First-principles data

At the DFT-r2SCAN level, the (10-11) surface of Rh2Ni3 (space group R-3m) (6.7 Å film) shows a DOS near EF (about ±0.2 eV) of 1.075 states/eV per atom, a degree of spin polarisation around EF of -49.13 % and a maximum local spin moment of 1.079 Bohr magnetons.
At the DFT-HSE06 level, tetragonal CaRhGeSi2 (space group I4mm) shows a DOS near EF (about ±0.2 eV) of 0.327 states/eV per atom.
According to DFT-r2SCAN, a thin film exposing the (001) face of Rh4Pd (~14 Å slab cut parallel to {110} of the cubic parent structure, with Pt occupying the outermost Rh sites) has a DOS near EF (about ±0.2 eV) of 1.683 states/eV per atom.
At the DFT-PBEsol level, the (11-20) surface of HfZrAsP (space group P-6m2) (9.2 Å film) shows a DOS near EF (about ±0.2 eV) of 0.483 states/eV per atom.
According to DFT-PBEsol, the (110) face of tetragonal ZrCd (space group P4/nmm) (8.7 Å thick film) has a DOS near EF (about ±0.2 eV) of 0.854 states/eV per atom.
At the HSE03 level, a thin film exposing the (001) face of thulium (Tm) (around 8 angstroms thick, outermost thulium swapped out for lanthanum) (remark: doubtful) shows a DOS near EF (about ±0.2 eV) of 1.203 states/eV per atom and a degree of spin polarisation around EF of -0.54 %.
According to DFT-HSE06, the (11-20) face of rhombohedral Ba2Pd6GaAl (space group R-3) (10.0 Å thick film) has a DOS near EF (about ±0.2 eV) of 0.293 states/eV per atom.
According to vdW-DF3-opt2, tetragonal PdZrSb2 (space group P4/nmm) has a DOS near EF (about ±0.2 eV) of 0.400 states/eV per atom.
According to HSE03, the (11-20) face of rhombohedral Sc4Pd2NiZn (space group R-3m) (4.6 Å thick film) has a DOS near EF (about ±0.2 eV) of 0.816 states/eV per atom.
At the DFT-r2SCAN level, tetragonal CaZrIr2Al (space group I-4m2) shows a DOS near EF (about ±0.2 eV) of 0.476 states/eV per atom.
According to HSE12s, the (100) face of tetragonal U2W (space group I4/mmm) (5.1 Å thick film) has a DOS near EF (about ±0.2 eV) of 0.977 states/eV per atom.
At the rev-vdW-DF2 level, the (101) face of tetragonal BaSc4Al5 (space group P4/mmm) (13.6 Å thick film) shows a DOS near EF (about ±0.2 eV) of 0.701 states/eV per atom.